{"formula": "(103)-oriented Al9Ni surface", "sg": "P4/mmm", "case": "spin polarisation off", "xc": "DFT (r2SCAN)", "surface energy [J/m^2]": 1.13}